DFT results

Calculations on InAlO3 (R3m) (+0.5% uniaxial strain along [11-20]) with hybrid DFT (HSE06) yield a calculated E$_{g}$^dir of 4.141 eV.